Calculated properties

L12 TiPt3 (Pm-3m)
functional: r2SCAN
electronic density of states near the Fermi level (within about 0.4 eV): 0.648 states/eV per atom

Al8 In1 (I4/mmm), neutral antisite indium on the aluminum sublattice (next to 10 Al and 2 In), periodic cell with 27 atoms
functional: LDA
remark: doubtful
electronic density of states near the Fermi level (within about 0.4 eV): 0.436 states/eV per atom

Fe2 Ni1 Pt1 (I4/mmm), iron-site ruthenium, on 1 of 16 sublattice sites
functional: N12
electronic density of states near the Fermi level (within about 0.4 eV): 0.882 states/eV per atom
spin polarization ratio near the Fermi energy: -24.12 %
maximum site-projected spin moment: 2.731 μB

O1 Y4 (Pm$\bar{3}$m), oxygen-site fluorine, on 1 of 8 sublattice sites
functional: LDA
electronic density of states near the Fermi level (within about 0.4 eV): 1.176 states/eV per atom

C1 N5 Nb1 Zr5 (P4/mmm), neutral zirconium vacancy defect (next to 1 C and 5 N), periodic cell with 48 atoms
functional: PBEsol
electronic density of states near the Fermi level (within about 0.4 eV): 0.282 states/eV per atom

B1 Ni1 (Cmcm)
functional: r2SCAN+rVV10
electronic density of states near the Fermi level (within about 0.4 eV): 0.285 states/eV per atom

Ge1 Ni6 Si3 Ti1 (Amm2)
functional: LDA
electronic density of states near the Fermi level (within about 0.4 eV): 0.558 states/eV per atom

Al3 Cu1 Pd2 (P$\bar{3}$m1), neutral oxygen in an interstitial position, periodic cell with 36 atoms
functional: PBEsol
electronic density of states near the Fermi level (within about 0.4 eV): 0.242 states/eV per atom

Mo1 O8 W2 (Amm2)
functional: HSE06
electronic density of states near the Fermi level (within about 0.4 eV): 0.145 states/eV per atom

Al4 Ba7 Ge9 (Fmm2), aluminum-site cadmium (4-fold site), on 1 of 8 sublattice sites
functional: vdW-DF-cx
electronic density of states near the Fermi level (within about 0.4 eV): 0.336 states/eV per atom

Sn3 Ti5 (P6$_{3}$/mcm), tin-site bismuth, on 1 of 12 sublattice sites
functional: LDA
electronic density of states near the Fermi level (within about 0.4 eV): 1.009 states/eV per atom

Fe2CoGaC (P2/m), N substituting for C, 1 in 6
functional: r2SCAN
electronic density of states near the Fermi level (within about 0.4 eV): 0.560 states/eV per atom
spin polarization ratio near the Fermi energy: -45.42 %
net μ$_{spin}$ per cell: 32.39 μB
maximum site-projected spin moment: 2.229 μB

C2 N2 Nb1 Ti3 (Pm)
functional: SCAN+rVV10
electronic density of states near the Fermi level (within about 0.4 eV): 0.344 states/eV per atom

Ni3 Si2 Zr1 (P6/mmm), zirconium-site titanium, on 1 of 6 sublattice sites
functional: PBEsol
electronic density of states near the Fermi level (within about 0.4 eV): 0.820 states/eV per atom
spin polarization ratio near the Fermi energy: -1.94 %
net μ$_{spin}$ per cell: 4.84 μB
maximum site-projected spin moment: 0.658 μB

Ag1 Au4 Ba2 Si3 (P$\bar{4}$m2), neutral antisite silver on the gold sublattice (site 2 of 3), periodic cell with 30 atoms
functional: PBEsol
electronic density of states near the Fermi level (within about 0.4 eV): 0.409 states/eV per atom

Co2 Si2 Zr1 (I4/mmm), cobalt-site iridium, with 10% iridium
functional: MS0
electronic density of states near the Fermi level (within about 0.4 eV): 0.402 states/eV per atom